DFT results

Q: What does harmonic transition-state theory on RPBE//rev-vdW-DF2 give for the decomposition of adsorbed SiF2I2 to adsorbed SiFI2 and adsorbed F on silicon-terminated HfSi(210) (indexed with b < c < a) (remark: an adsorbate has partly split; it probably has a faster way to split)?
A: The log10 of the forward rate constant in s⁻¹ at 200 °C is 5.3, the log10 of the forward rate constant in s⁻¹ at 300 °C is 6.7 and the log10 of the forward rate constant in s⁻¹ at 400 °C is 7.6.

Q: What does harmonic transition-state theory on r2SCAN+rVV10//rev-vdW-DF2 give for the reaction N2H4* → NH2NH* + H* on Ir(211) precovered with 1.6 (Cp) per nm² (1.82 nm² cell) (remark: the same calculation in rev-vdW-DF2 missed its lab check on clean surfaces' barriers)?
A: The log10 of the forward rate constant in s⁻¹ at 200 °C is 8.1, the log10 of the forward rate constant in s⁻¹ at 300 °C is 8.9, the log10 of the forward rate constant in s⁻¹ at 400 °C is 9.5 and the log10 of the reverse rate coefficient in s⁻¹ per surface site at 300 °C, for unit coverages of the reacting species is 0.5.

Task: estimate the harmonic transition-state theory on optB88-vdW//rev-vdW-DF2 result for HCOOH(ad) → COOH(ad) + H(ad) on Cp/Ru(10-15) (Cp precoverage 1.8 × 10¹⁴ cm⁻²) (lateral cell area: 1.69 nm²) (remark: the same calculation in rev-vdW-DF2 missed its lab check on clean surfaces' barriers; no saddle, as the path falls straight to the products).
Answer: log10 of the forward rate constant in s⁻¹ at 200 °C 13.0, log10 of the forward rate constant in s⁻¹ at 300 °C 13.0, log10 of the forward rate constant in s⁻¹ at 400 °C 13.0 and log10 of the reverse rate coefficient in s⁻¹ per surface site at 300 °C, for unit coverages of the reacting species 5.5

Task: estimate the harmonic transition-state theory on r2SCAN+rVV10//rev-vdW-DF2 result for the reaction [CH3][N]1[SiH2]2[N]([CH3])[C]12[CH3]* → cyclo[C(CH3)N(CH3)SiH2N(CH3)]* on Ni/Si-terminated NiSi(010) (axes b < a < c) (remark: the same calculation in rev-vdW-DF2 missed its lab check on barriers; a bond is so stretched that an adsorbate may be little more than its pieces; further bonds break past the saddle).
Answer: log10 of the forward rate constant in s⁻¹ at 200 °C 7.9, log10 of the forward rate constant in s⁻¹ at 300 °C 8.9 and log10 of the forward rate constant in s⁻¹ at 400 °C 9.5

Q: What does harmonic transition-state theory on rev-vdW-DF2 give for (CH3)2NNH2* → CH3N(CH2)NH2* + H* on Rh(111) precovered with 7.9 NH/nm² (lateral cell area: 1.01 nm²) (remark: this method missed its lab check on clean surfaces' barriers; the barrier may be too high, as the path starts above the reactants' lowest state; may be too fast, as any rise to the separated fragments isn't counted)?
A: The log10 of the forward rate constant in s⁻¹ at 200 °C is -0.3, the log10 of the forward rate constant in s⁻¹ at 300 °C is 1.9, the log10 of the forward rate constant in s⁻¹ at 400 °C is 3.5 and the log10 γ (reaction probability per gas-phase collision with the surface, no blocking by the layer, 300 °C) is -9.3.

Q: What does harmonic transition-state theory on optB88-vdW//rev-vdW-DF2 give for the reaction Mo(PhEt)2* → Mo(cyclo[C(CHCH3)CHCHCHCHCH])(PhEt)* + H* on Mo(321) precovered with 0.6 PhEt per nm² (1.67 nm² cell, PhEt: ethylbenzene) (remark: the same calculation in rev-vdW-DF2 missed its lab check on clean surfaces' barriers; an adsorbate's ring lies on the surface, and has nearly left its metal; may be too fast, as any rise to the separated fragments isn't counted)?
A: The log10 of the forward rate constant in s⁻¹ at 200 °C is 6.9, the log10 of the forward rate constant in s⁻¹ at 300 °C is 7.9 and the log10 of the forward rate constant in s⁻¹ at 400 °C is 8.6.

Task: estimate the harmonic transition-state theory on RPBE//rev-vdW-DF2 result for the reaction RuH(PF3)3* → Ru(PF3)3* + H* on Al/Ru-terminated RuAl(110) (remark: the saddle has no imaginary mode on a rigid slab).
Answer: log10 of the forward rate constant in s⁻¹ at 200 °C 12.5, log10 of the forward rate constant in s⁻¹ at 300 °C 12.6, log10 of the forward rate constant in s⁻¹ at 400 °C 12.6 and log10 of the reverse rate coefficient in s⁻¹ per surface site at 300 °C, for unit coverages of the reacting species 11.5

Task: estimate the harmonic transition-state theory on RPBE//rev-vdW-DF2 result for the reaction SiH2Cl2* → SiH2Cl* + Cl* on Si-terminated IrSi(011) (axes b < a < c) precovered with 8.9 Cl per nm² (lateral cell area: 1.57 nm²) (remark: the layer rearranges into a higher form than its reference, and a lower one may exist; the reactant is unbound in this method, so this means little).
Answer: log10 of the forward rate constant in s⁻¹ at 200 °C -10.1, log10 of the forward rate constant in s⁻¹ at 300 °C -6.4 and log10 of the forward rate constant in s⁻¹ at 400 °C -3.8

Task: estimate the harmonic transition-state theory on RPBE//rev-vdW-DF2 result for CuI* → Cu* + I*, θ-CuAl2(001), Al-terminated, 3.4 CH3CH(CH2)CH3·nm⁻² pre-adsorbed (lateral cell area: 1.46 nm²) (remark: the surface itself rearranges; DFT didn't follow the whole path).
Answer: log10 of the forward rate constant in s⁻¹ at 200 °C 9.1, log10 of the forward rate constant in s⁻¹ at 300 °C 9.7, log10 of the forward rate constant in s⁻¹ at 400 °C 10.1, log10 of the reverse rate coefficient in s⁻¹ per surface site at 300 °C, for unit coverages of the reacting species 6.3 and log10 γ (reaction probability per gas-phase collision with the surface, no blocking by the layer, 300 °C) 0.0

Task: estimate the harmonic transition-state theory on optB88-vdW//rev-vdW-DF2 result for the reaction CH3CH2CHC* → CH3CHCHC* + H* on Co/Si-terminated CoSi2(110) (remark: the same calculation in rev-vdW-DF2 missed its lab check on barriers).
Answer: log10 of the forward rate constant in s⁻¹ at 200 °C 1.4, log10 of the forward rate constant in s⁻¹ at 300 °C 3.2, log10 of the forward rate constant in s⁻¹ at 400 °C 4.5 and log10 of the reverse rate coefficient in s⁻¹ per surface site at 300 °C, for unit coverages of the reacting species 6.8

Q: What does harmonic transition-state theory on RPBE//rev-vdW-DF2 give for the reaction MoI* + H* → Mo* + HI* on Mo/Si-terminated tetragonal MoSi2(110) (remark: no saddle, and the path may rise further)?
A: The log10 of the forward rate constant in s⁻¹ at 200 °C, per site at unit coverages is -5.5, the log10 of the forward rate constant in s⁻¹ at 300 °C, per site at unit coverages is -2.3, the log10 of the forward rate constant in s⁻¹ at 400 °C, per site at unit coverages is 0.0 and the log10 of the reverse rate coefficient in s⁻¹ per surface site at 300 °C, for unit coverages of the reacting species is 12.6.

Q: What does harmonic transition-state theory on RPBE//rev-vdW-DF2 give for the reaction TiCp2* → Ti(cyclo[CCHCHCHCH])(Cp)* + H* on Si/Ti-terminated Ti5Si3(0001) (remark: the program warned about an electronic state)?
A: The log10 of the forward rate constant in s⁻¹ at 200 °C is 7.1, the log10 of the forward rate constant in s⁻¹ at 300 °C is 8.1 and the log10 of the forward rate constant in s⁻¹ at 400 °C is 8.7.

Q: What does harmonic transition-state theory on RPBE//rev-vdW-DF2 give for the elementary step AlI3* → AlI2* + I* on Al3Sc(111) (Al/Sc termination, N(CH3)2 precoverage 4.3 nm⁻²) (lateral cell area: 1.16 nm²) (remark: an adsorbed state may be short-lived; the layer rearranges into a higher form than its reference, and a lower one may exist; may be too fast, as any rise to the separated fragments isn't counted; the reactant is unbound in this method, so this means little)?
A: The log10 of the forward rate constant in s⁻¹ at 200 °C is 3.1, the log10 of the forward rate constant in s⁻¹ at 300 °C is 4.9 and the log10 of the forward rate constant in s⁻¹ at 400 °C is 6.1.

Task: estimate the harmonic transition-state theory on rev-vdW-DF2 result for *PtI2 → *PtI + *I over Pt(111) (remark: this method missed its lab check on barriers).
Answer: log10 of the forward rate constant in s⁻¹ at 200 °C 9.4, log10 of the forward rate constant in s⁻¹ at 300 °C 9.9, log10 of the forward rate constant in s⁻¹ at 400 °C 10.3 and log10 of the reverse rate coefficient in s⁻¹ per surface site at 300 °C, for unit coverages of the reacting species 10.0

Q: What does harmonic transition-state theory on rev-vdW-DF2 give for the reaction Hf(NH3)CpCl3* → HfCpCl3* + NH3* on Hf/N-terminated HfN(100) (remark: this method missed its lab check on barriers; an adsorbate's ring lies on the surface, and has nearly left its metal; the barrier may be far too high, as the path may not begin at the reactant's lowest pose)?
A: The log10 of the forward rate constant in s⁻¹ at 200 °C is 2.0, the log10 of the forward rate constant in s⁻¹ at 300 °C is 3.9 and the log10 of the forward rate constant in s⁻¹ at 400 °C is 5.3.

Task: estimate the harmonic transition-state theory on r2SCAN+rVV10//rev-vdW-DF2 result for the reaction SiCH3* → CH3* + Si* on Ni-terminated δ-Ni2Si(100) (axes b < a < c) precovered with 2.9 PF3 per nm² (lateral cell area: 1.05 nm²) (remark: the same calculation in rev-vdW-DF2 missed its lab check on clean surfaces' barriers).
Answer: log10 of the forward rate constant in s⁻¹ at 200 °C -1.4, log10 of the forward rate constant in s⁻¹ at 300 °C 1.2, log10 of the forward rate constant in s⁻¹ at 400 °C 3.0 and log10 of the reverse rate coefficient in s⁻¹ per surface site at 300 °C, for unit coverages of the reacting species 4.7

Task: estimate the harmonic transition-state theory on optB88-vdW//rev-vdW-DF2 result for the CH3CH(CH3)NC(CH2)NCH(CH3)CH3 elimination step Cu(CH3CH(CH3)NC(CH2)NCH(CH3)CH3)* ⟶ Cu* + CH3CH(CH3)NC(CH2)NCH(CH3)CH3* on an η2-CuAl(001) slab with mixed Al/Cu termination (lattice axes b < c < a) (remark: the same calculation in rev-vdW-DF2 missed its lab check on barriers).
Answer: log10 of the forward rate constant in s⁻¹ at 200 °C 3.8, log10 of the forward rate constant in s⁻¹ at 300 °C 5.5, log10 of the forward rate constant in s⁻¹ at 400 °C 6.6 and log10 of the reverse rate coefficient in s⁻¹ per surface site at 300 °C, for unit coverages of the reacting species 5.5

Q: What does harmonic transition-state theory on r2SCAN+rVV10//rev-vdW-DF2 give for Ni(tmeda)Cl2(ads) + Al(ads) → Ni(tmeda)Cl(ads) + AlCl(ads) on Ni(111) (tmeda: tetramethylethylenediamine) (remark: the same calculation in rev-vdW-DF2 missed its lab check on barriers; no saddle was found on the path; further bonds break past the saddle)?
A: The log10 of the forward rate constant in s⁻¹ at 200 °C, per site at unit coverages is 12.3, the log10 of the forward rate constant in s⁻¹ at 300 °C, per site at unit coverages is 12.5, the log10 of the forward rate constant in s⁻¹ at 400 °C, per site at unit coverages is 12.7 and the log10 of the reverse rate coefficient in s⁻¹ per surface site at 300 °C, for unit coverages of the reacting species is -1.2.

Task: estimate the harmonic transition-state theory on optB88-vdW//rev-vdW-DF2 result for the reaction SiCl2F* → SiClF* + Cl* on Si/Ti-terminated C54-TiSi2(131) (axes a < b < c) (remark: the same calculation in rev-vdW-DF2 missed its lab check on barriers).
Answer: log10 of the forward rate constant in s⁻¹ at 200 °C 12.2, log10 of the forward rate constant in s⁻¹ at 300 °C 12.3, log10 of the forward rate constant in s⁻¹ at 400 °C 12.4 and log10 of the reverse rate coefficient in s⁻¹ per surface site at 300 °C, for unit coverages of the reacting species 5.7

Q: What does harmonic transition-state theory on optB88-vdW//rev-vdW-DF2 give for dissociation of adsorbed Rh(CH2CHCH2)(CO)2 into Rh(CH2CHCH)(CO)2* and H* on the Al/Rh-terminated (110) surface of RhAl at a H precoverage of 7.9 nm⁻² (lateral cell area: 1.01 nm²) (remark: the same calculation in rev-vdW-DF2 missed its lab check on clean surfaces' barriers; may be too fast, as any rise to the separated fragments isn't counted)?
A: The log10 of the forward rate constant in s⁻¹ at 200 °C is -4.4, the log10 of the forward rate constant in s⁻¹ at 300 °C is -1.3, the log10 of the forward rate constant in s⁻¹ at 400 °C is 0.9 and the log10 γ (reaction probability per gas-phase collision with the surface, no blocking by the layer, 300 °C) is -1.1.

Task: estimate the harmonic transition-state theory on RPBE//rev-vdW-DF2 result for SiH3Cl* → SiH2Cl* + H* on the Si-terminated TaSi2(10-12) surface with 7.9 CH3/nm² preadsorbed (lateral cell area: 1.53 nm²) (remark: the surface itself rearranges; an adsorbed state may be short-lived; it may split as it lands; the layer has a lower arrangement that the search missed; the reactant is unbound in this method, so this means little).
Answer: log10 of the forward rate constant in s⁻¹ at 200 °C 12.6, log10 of the forward rate constant in s⁻¹ at 300 °C 12.7 and log10 of the forward rate constant in s⁻¹ at 400 °C 12.8